When unstrained RbI (rocksalt, Fm-3m) is measured, the band gap is 6.1 eV. We ran GW (G0W0@PBE) on CsCl-type rubidium iodide (-1% biaxial strain in the (001) plane) and found that its theoretical band-gap energy is 5.59 eV.

When trigonal Mg3Pb3S5Se (P3m1, No. 156) is calculated with HSE06@PBE, the theoretical band-gap energy is 0.91 eV.